Computed values

DFT-PBEsol run on tetragonal MgIrZn₂ in #139, Rh_Ir center, 1 in 9 finished: density of states within about 0.4 eV of the Fermi energy = 0.352 states/eV per atom
rVV10 run on U2SbN2 in I4/mmm finished: density of states within about 0.4 eV of the Fermi energy = 1.415 states/eV per atom, degree of spin polarisation around EF = 88.75 %, largest local magnetic moment (spin contribution) = 1.257 Bohr magnetons
r2SCAN+D3(BJ)-ATM run on rhombohedral BaBiO₃ in #146, P_Bi center (site 2 of 2), 1 in 8 finished: substitution energy = -3.2 eV
MACE-MPA-0 (machine-learned potential) run on Ta6Nb6Pd3Pt in R3 finished: S-wave velocity of the polycrystalline material = 2.362 km s⁻¹, Debye characteristic temperature from elastic data = 305.1 K
PET-OMAD-S (machine-learned potential) run on Ru2In3Pb in Fmmm finished: cell volume per atom = 21 A^3/atom
N12 run on tetragonal Co₂ZrSi₂ in #139, Zn_Co center, 1 in 10 finished: substitution energy = 1.6 eV
DFT-r2SCAN run on Hf3Zr4TaN8 in R-3m, Pb substituting for Zr (site 1 of 2), 1 in 8 finished: density of states within about 0.4 eV of the Fermi energy = 0.335 states/eV per atom
DFT-PBEsol run on K2In3 in I4/mmm finished: maximum zone-centre phonon frequency ω_max of the modelled cell = 216.6 cm-1
DFT-r2SCAN run on monoclinic Co₂Ni₂Cu₃ in #8 finished: calculated electronic band gap = 0.0 eV
DFT-HSE06 run on B3 ZnO, Mn_Zn center, 1 in 27 finished: calculated E_LUMO − E_HOMO = 1.689 eV, net spin magnetization integrated over the cell = 5 Bohr magnetons, largest local magnetic moment (spin contribution) = 4.237 Bohr magnetons
DFT-r2SCAN run on tetragonal BaIn₄Ga₃ in #123, V_Ga⁰ center (8-fold site), 32-atom cell finished: density of states within about 0.4 eV of the Fermi energy = 0.306 states/eV per atom
HSE12s run on Ta2W2C3Si in C2/m, (010) surface, 4.6 Å film finished: work function = 4.6 eV
DFT-HSE06 run on Ag2HgSiSe4 in I-42m, (100) surface, 5.8 Å film finished: calculated electronic band gap = 1.9 eV
DFT-r2SCAN run on Sc3RuAg2 in P4/mmm, neutral Sc vacancy (14-fold site), 24-atom cell finished: density of states within about 0.4 eV of the Fermi energy = 0.575 states/eV per atom
HISS run on Ti3RhPt2, (110) film, about 8 Å thick ({110} on the underlying tetragonal axes), with Pd for the outermost Pt (remark: doubtful) finished: magnetic moment = 0.6 Bohr magnetons per atom
DFT-HSE06 run on trigonal BaMgAu₂Zn₂ (10-10) surface in #164, 11.7 Å film (remark: doubtful) finished: density of states within about 0.2 eV of the Fermi energy = 0.374 states/eV per atom